{"compound": "SnGe4S4Te", "space_group": "R3m", "system": "(11-20) surface, 3.9 Å film", "method": "HSE06 hybrid DFT", "remark": "doubtful: it includes the strain energy of another functional's geometry", "surface energy σ [J m⁻²]": 0.0}
{"compound": "(1 0 0) Co1 Ge2 Zr3 surface", "space_group": "Pnma, #62", "system": "film 10.6 angstroms in thickness", "method": "HSEsol", "electron work function [eV]": 4.1}
{"compound": "(0 0 1) Ti1 V3 surface", "space_group": "Cmcm, #63", "system": "film 6.3 angstroms in thickness", "method": "r2SCAN meta-GGA", "DOS within ~0.2 eV of EF [states/eV per atom]": 1.340}
{"compound": "Ge1 Pt1 Zr1", "space_group": "P6₃mc, #186", "method": "r2SCAN+SOC", "theoretical Eg [eV]": 0.0}
{"compound": "ZrAuCu4", "space_group": "F-43m", "system": "neutral Zr vacancy, 24-atom cell", "method": "HSE06 hybrid DFT", "DOS within ~0.4 eV of EF [states/eV per atom]": 0.331}
{"compound": "(112̄0) B2 P1 Sb1 surface", "space_group": "R3m, #160", "system": "film 5.2 angstroms in thickness", "method": "vdW-DF-cx", "remark": "doubtful: it includes the strain energy of another functional's geometry", "surface energy σ [J m⁻²]": 1.5}
{"compound": "VPdS2", "space_group": "P-6m2", "system": "neutral V vacancy, 36-atom cell, from the pure elements", "method": "PET-OMAD-S (machine-learned potential)", "formation energy E_f [eV]": 4.8}
{"compound": "MgGa", "space_group": "P-6m2", "system": "(11-20) surface, 6.3 Å film", "method": "r2SCAN meta-GGA", "theoretical Eg [eV]": 0.0}
{"compound": "ceria (CeO₂)", "space_group": "Fm3̄m, #225", "system": "(1 1 1) slab, film 9.3 angstroms in thickness", "method": "r2SCAN meta-GGA", "electron affinity (EA) [eV]": 4.4, "experiment": "CeO2 (Fm-3m): electron affinity = 4 eV (from conduction band minimum versus vacuum)"}
{"compound": "Hg5S2Te3", "space_group": "I-4m2", "method": "DFT-LDA", "softest optical mode frequency at q = 0 (negative if unstable) [cm⁻¹]": 12.23}
{"compound": "Ge1 Ru6 Si5", "space_group": "Pmmm, #47", "system": "neutral Si vacancy (VSi) (site 1 of 3), supercell size: 24 atoms", "method": "r2SCAN meta-GGA", "mean radial shift ⟨Δr⟩ of the defect's first neighbours (negative if inward) [Å]": 0.035, "maximum change in position of a host atom [Å]": 0.088}
{"compound": "F4 In2 Pb1", "space_group": "I4/mmm, #139", "system": "isolated sheet, 1 ML", "method": "vdW-DF3-opt1", "formation energy [eV per atom]": -2.0}
{"compound": "B11 TiAu", "system": "Pb atom occupying a Ti lattice site (PbTi), substitution level 1/16", "method": "MS-B86bl", "DOS within ~0.4 eV of EF [states/eV per atom]": 0.587}
{"compound": "Cl1 Sb1 Se1", "space_group": "P2₁/m, #11", "system": "isolated sheet, 3 ML", "method": "EV93", "electron effective mass [m_e]": 0.30}
{"compound": "Ru1 Sc1 Ta2", "space_group": "Immm, #71", "method": "r2SCAN+SOC", "remark": "doubtful: it includes the strain energy of another functional's geometry", "formation energy [eV per atom]": -0.3}
{"compound": "YGaF6", "space_group": "Fm-3m", "system": "(001) surface, 8.1 Å film", "method": "BLYP", "electron affinity (EA) [eV]": 3.2}
{"compound": "SrTl2O2", "space_group": "R-3m", "system": "sheet, 3 layers", "method": "HISS", "theoretical minimum direct band gap [eV]": 2.910}
{"compound": "Cu1 Mg1 Pd2", "space_group": "C2/m, #12", "system": "Co atom occupying a Cu lattice site (CoCu), substitution level 1/8", "method": "DFT (PBEsol)", "DOS within ~0.4 eV of EF [states/eV per atom]": 0.345, "DOS spin polarization near EF [%]": -31.18, "cell spin magnetic moment [μ_B]": 2.049, "largest local spin magnetic moment μ_spin [μ_B]": 1.973}
{"compound": "CsCOF3", "space_group": "P21/c", "method": "DFT (PBEsol)", "formation energy [eV per atom]": -2.1}
{"compound": "Au1 Ni1 Te4", "space_group": "P2/m, #10", "method": "r2SCAN meta-GGA", "average volume per atom [Å³ per atom]": 26}
{"compound": "B1 Ca1 Fe1", "space_group": "P4/nmm, #129", "system": "neutral Ca vacancy (VCa), supercell size: 24 atoms", "method": "PBEsol+DMFT", "largest lasting magnetic moment of any d shell in the paramagnetic regime [μ_B]": 0.637, "max. instantaneous d moment [μ_B]": 1.792}
{"compound": "ScAl2Si2", "space_group": "P-3m1", "system": "(11-20) surface, 10.3 Å film", "method": "DFT (PBEsol)", "surface energy σ [J m⁻²]": 1.2}
{"compound": "Cu3 Rh1 Zr4", "space_group": "R3̄m, #166", "system": "Au atom occupying a Rh lattice site (AuRh), substitution level 1/4", "method": "SOGGA", "DOS within ~0.4 eV of EF [states/eV per atom]": 0.934}
{"compound": "(1 0 0) β-AgAlO₂ surface", "system": "film 5.3 angstroms in thickness", "method": "DFT-LDA", "ionisation energy [eV]": 5.7}